| Formula | Case | Method | Remark | Result |
|---|---|---|---|---|
| H-covered Si(100)-p(2×1) with all dimers doubly occupied (one H per dimer Si) | Cl atom (bonded to Ta; Cl-Ta 2.25 Å) of intact adsorbed TaCl5, at a coverage of 0.85/nm² | r²SCAN ΔSCF on r²SCAN+rVV10 geometries | not checked against measurements | Cl 2p3/2 BE relative to that of Cl bound to Ta in TaCl5 vapor (2.27 Å from the adjacent heavy atom) -1.67 eV; initial-state part of the Cl 2p3/2 shift (relative to Cl bonded to Ta in gaseous TaCl5, 2.27 Å from its heavy neighbour) -0.28 eV; final-state (screening) part of the Cl 2p3/2 shift (relative to Cl bonded to Ta in gaseous TaCl5, 2.27 Å from its heavy neighbour) -1.39 eV |
| clean (0001) surface of ruthenium | Cl atom (bonded to 3 Ru of the surface; one of 2 alike) of the adsorbed product of the step MoCl4* → MoCl3* + Cl* (earlier: MoCl5 dissociates at its bond to Cl), at a coverage of 0.99/nm² | r²SCAN ΔSCF on r²SCAN+rVV10 geometries | not checked against measurements; the product may have lower forms | Cl 2p3/2 binding energy shift relative to Cl bonded to H in gas-phase HCl (work function of the adsorbate-free surface added) -3.61 eV; Cl 2p3/2 initial-state shift vs. H-bound Cl in HCl(g), adsorbate-free surface work function added 0.87 eV; electronic relaxation part of the work-function-corrected chlorine 2p3/2 XPS shift vs. Cl attached to H in HCl vapour (Φ of the adsorbate-free surface added) -4.48 eV |
| p(2×2)-O/Ir(111) (0.25 ML, fcc hollow) | Cl atom (bonded to Al; one of 2 alike) of intact adsorbed AlCl3, at a coverage of 0.98/nm² | RPBE ΔSCF on r²SCAN+rVV10 geometries | not checked against measurements | Cl 2p3/2 binding energy shift relative to Cl bonded to Al in gas-phase AlCl3 (work function of the adsorbate-free surface added) -2.49 eV |
| (10-10) surface of β-Si3N4 with NH2 and NH coverages of 4.5 and 4.5 nm⁻² | Cl atom (in Cl3Hf; bonded to Hf; accepting an H bond from N; one of 2 alike) of the adsorbed product of the step N-H* + HfCl4 → N-HfCl3* + HCl, at a coverage of 0.76/nm² | HSE06 ΔSCF on r²SCAN+rVV10 geometries | not checked against measurements; the product may have lower forms | ΔBE(Cl 2p3/2) vs. Cl bonded to Hf in HfCl4(g) -3.16 eV |
| bare α-Al2O3(0001) | Cl atom (in Cl3Sn; bonded to Sn, and to Al of the surface; one of 3 alike) of reacted SnCl4 (split into Cl3Sn (on Al and O) and Cl (on Al)), coverage 0.73 per nm² | r²SCAN ΔSCF on r²SCAN+rVV10 geometries | not checked against measurements; other products may be lower; less sure, as electrons probably drifted into a level that the hole pulls down | ΔBE(Cl 2p3/2) vs. Cl bonded to Sn in SnCl4(g) -0.51 eV; screening term in ΔE_B(Cl 2p3/2) relative to Sn-bound Cl in SnCl4(g) -1.08 eV |
| clean (10-10) surface of AlN | Cl atom (in ClH2Si; bonded to Si, and to Al of the surface) of reacted SiH2Cl2 (split into ClH2Si (on Al and N) and Cl (on Al)), at a coverage of 1.08/nm² | r²SCAN ΔSCF on r²SCAN+rVV10 geometries | not checked against measurements; other products may be lower | ΔBE(Cl 2p3/2) vs. Cl bonded to Si in SiH2Cl2(g) -1.43 eV; ΔBE_initial(Cl 2p3/2) vs. Cl bonded to Si in SiH2Cl2(g) 0.20 eV; screening term in ΔE_B(Cl 2p3/2) relative to Si-bound Cl in SiH2Cl2(g) -1.63 eV |
| amorphous SiO2 surface at a coverage of 4.1 OH per nm² | Cl atom (in a molecule with no bond to the surface; bonded to 3 F) of intact adsorbed ClF3, at a coverage of 0.69/nm² | HSE06 ΔSCF on r²SCAN+rVV10 geometries | not checked against measurements; one small patch, and a learned potential made the glass; the surface is metastable, as it has a lower form; less sure, as electrons probably drifted into a level that the hole pulls down; a charge-transfer final state, so the main line may lie higher | Cl 2p3/2 binding energy shift relative to Cl bonded to 3 F in gas-phase ClF3 -1.35 eV |
| clean (110) surface of RuAl | Cl atom (in Cl4Ta; bonded to Ta, and to 2 Ru of the surface) of reacted TaCl5 (split into Cl4Ta (on Al and Ru) and Cl (on Al and Ru)), at a coverage of 1.00/nm² | RPBE ΔSCF on r²SCAN+rVV10 geometries | not checked against measurements; other products may be lower | Cl 2p3/2 binding energy shift relative to the average over inequivalent Cl atoms bonded to Ta in gas-phase TaCl5, with the adsorbate-free surface's work function added -2.50 eV |